Compound & Case & Theory & Remark & Result \\
\hline
near-interfacial V_O defect with one N atom added, a-HfO2 on a-InGaZn4O7 & 0.2 Å deep in a-HfO2, measured from interface 1 & HSE06 & one site in one model; the defect moves or rebonds away from this site; a lower structure may be missing; includes a wider rearrangement of the stack; not checked against measurements & ΔE_pass relative to N2 molecules, E_F at mid-gap of a-InGaZn4O7 (negative = exothermic) 4.22 eV; reaction energy of passivation by NH3 with release of 3/2 H2, Fermi level at midgap of amorphous InGaZn4O7 (negative = exothermic) 5.33 eV \\
oxygen-vacancy–nitrogen complex near the amorphous SiO2/amorphous InGaZnO4 interface (model no. 2) & 0.5 Å deep in a-InGaZnO4, measured from interface 2 & HSE06 & one site in one model; the defect moves or rebonds away from this site; a lower structure may be missing; includes a wider rearrangement of the stack; not checked against measurements & ΔE_pass relative to N2 molecules, E_F at mid-gap of a-InGaZnO4 (negative = exothermic) 3.23 eV; reaction energy of passivation by NH3 with release of 3/2 H2, Fermi level at midgap of amorphous InGaZnO4 (negative = exothermic) 4.34 eV \\
O vacancy with added N near the interface of monoclinic HfO2(001) on amorphous SiO2 & z = 0.2 Å into m-HfO2, with z = 0 at interface 1 & HSE06 & one site in one model; the defect moves or rebonds away from this site; not checked against measurements & passivation reaction energy (negative if exothermic) exchanging atoms with N2 molecules (Fermi level at mid-gap of monoclinic HfO2) 2.24 eV; passivation reaction energy (negative if exothermic) from NH3, releasing 3/2 H2 (Fermi level at mid-gap of monoclinic HfO2) 3.35 eV \\
near-interfacial V_O defect with one N atom added, a-Al2O3 on a-InGaZnO4 & 0.2 Å deep in a-InGaZnO4, measured from interface 1 & HSE06 & one site in one model; a lower structure may be missing; includes a wider rearrangement of the stack; not checked against measurements & ΔE_pass relative to N2 molecules, E_F at mid-gap of a-InGaZnO4 (negative = exothermic) 0.92 eV; reaction energy of passivation by NH3 with release of 3/2 H2, Fermi level at midgap of amorphous InGaZnO4 (negative = exothermic) 2.03 eV \\
near-interfacial V_O defect with one N atom added, a-Al2O3 on a-InGa3Zn2O8 & 0.3 Å deep in a-InGa3Zn2O8, measured from interface 1 & r2SCAN & one site in one model; includes a wider rearrangement of the stack; a lower structure may be missing; a nearby site is lower; a lower state of another sort isn't counted; not checked against measurements & ΔE_pass relative to N2 molecules, E_F at mid-gap of a-InGa3Zn2O8 (negative = exothermic) 2.12 eV; reaction energy of passivation by NH3 with release of 3/2 H2, Fermi level at midgap of amorphous InGa3Zn2O8 (negative = exothermic) 3.11 eV \\
an O vacancy with added N near the interface of amorphous Al2O3 on amorphous InGaZn4O7 & 0.1 Å into the amorphous Al2O3 from interface 1 & r2SCAN & one site in one model; a nearby site is lower; a lower state of another sort isn't counted; a lower structure may be missing; includes a wider rearrangement of the stack; not checked against measurements & ΔE_pass relative to N2 molecules, E_F at mid-gap of a-InGaZn4O7 (negative = exothermic) 2.03 eV; reaction energy of passivation by NH3 with release of 3/2 H2, Fermi level at midgap of amorphous InGaZn4O7 (negative = exothermic) 3.02 eV \\
near-interfacial V_O defect with one N atom added, a-HfO2 on a-InGa3Zn2O8 & 1.0 Å deep in a-HfO2, measured from interface 1 & HISS & one site in one model; includes a wider rearrangement of the stack; a lower structure may be missing; not checked against measurements & ΔE_pass relative to N2 molecules, E_F at mid-gap of a-InGa3Zn2O8 (negative = exothermic) 1.25 eV; reaction energy of passivation by NH3 with release of 3/2 H2, Fermi level at midgap of amorphous InGa3Zn2O8 (negative = exothermic) 2.47 eV \\
near-interfacial V_O defect with one N atom added, a-HfO2 on a-In3GaZn2O8 & 0.5 Å deep in a-In3GaZn2O8, measured from interface 1 & r2SCAN & one site in one model; a lower structure may be missing; not checked against measurements & ΔE_pass relative to N2 molecules, E_F at mid-gap of a-In3GaZn2O8 (negative = exothermic) 1.61 eV; reaction energy of passivation by NH3 with release of 3/2 H2, Fermi level at midgap of amorphous In3GaZn2O8 (negative = exothermic) 2.60 eV \\
near-interfacial V_O defect with one N atom added, a-HfO2 on a-In2O3 & 5.4 Å deep in a-HfO2, measured from interface 1 & r2SCAN & one site in one model; a nearby site is lower; a lower state of another sort isn't counted; a lower structure may be missing; the defect moves or rebonds away from this site; an unsure charge correction; not checked against measurements & ΔE_pass relative to N2 molecules, E_F at mid-gap of a-In2O3 (negative = exothermic) 1.59 eV; reaction energy of passivation by NH3 with release of 3/2 H2, Fermi level at midgap of amorphous In2O3 (negative = exothermic) 2.58 eV \\
an O vacancy with added N near the interface of amorphous Al2O3 on bixbyite In2O3(001) & 0.1 Å into the amorphous Al2O3 from interface 1 & HISS & one site in one model; a nearby site is lower; a lower state of another sort isn't counted; a lower structure may be missing; includes a wider rearrangement of the stack; not checked against measurements & passivation reaction energy E_r w.r.t. molecular N2, with the Fermi level midway between the VBM and CBM of In2O3 in the bixbyite structure (negative values exothermic) 0.88 eV; passivation reaction energy (negative if exothermic) from NH3, releasing 3/2 H2 (Fermi level at mid-gap of bixbyite In2O3) 2.10 eV \\